Task: estimate the DFT-r2SCAN result for an In atom (bonded to 5 O; 2.52 Å from the defect) at an O vacancy holding two H (charge 0; as two H on metals; the missing O was bonded to 1 In and 3 Zn; nearest metals Zn at 1.9 Å, In at 2.0 Å, Zn at 2.1 Å, Zn at 2.9 Å and Zn at 3.1 Å) in amorphous InGaZnO4 of low density (4.75 g/cm³) (remark: not checked against measurements; a learned potential made the glass; with the core hole its sign may differ).
Answer: initial-state In 1s core-level binding energy shift relative to the In average in the defect-free film 0.16 eV and In 1s binding energy shift without final-state effects, relative to the same atom in the absence of the defect 0.00 eV

Q: What does PBEsol on HSE06 geometries give for the phosphorus-fluorine pair (P_Si–F_O) in alpha-quartz silica (charge -1, spin 1/2, about C1 symmetry, nucleus: Si with 4 O at 1.59 to 1.63 Å, 4.38 Å from the atom with the most spin) (remark: this charge is never the stable one)?
A: The spin density integrated over the atom's Voronoi cell is 0.008 electrons.